Simulation summary

Crystal & Symmetry & Case & Functional & Result \\
\hline
TlLaGeSe$_4$ & Pbca & F replacing Se, Wyckoff 8c, x = 0.03, y = 0.69, z = 0.0 & DFT-HSE06 & transition level above valence band (+1/-1) 1.02 eV; transition level below conduction band (+1/-1) 0.97 eV \\
sulvanite-type Cu$_3$TaTe$_4$ & - & Te monovacancy & DD-RSH-CAM & transition level above valence band (+1/0) 0.35 eV; transition level below conduction band (+1/0) 1.50 eV; transition level above valence band (0/-1) 1.69 eV; transition level below conduction band (0/-1) 0.16 eV \\